Calculated properties

compound & space group & system & functional & result \\
\hline
Al₂Cu₂FeHf₂Pd & #25 & neutral copper-on-hafnium antisite defect, supercell size: 32 atoms, reference: pure elements & MACE-MPA-0 (machine-learned potential) & defect formation energy 1.4 eV \\
CoCuMgO₃ & #31 & - & DFT (PBEsol) & density of states within about 0.4 eV of the Fermi level 0.737 states/eV per atom; largest spin moment on one atom 1.675 μB \\